Simulation summary

[HSE06 on r2SCAN geometries] bulk InSb (F-43m) in which 3.12% of the indium sites are occupied by tin (impurity density 4.5×10²⁰ cm⁻³), periodic impurity array (q = 0), undoped r2SCAN+rVV10 latt. params., w/o SOC (remark: not checked against measurements; the sampled k-points may miss some valleys): EF − EC (undoped host with the same number of electrons in jellium) = 0.973 eV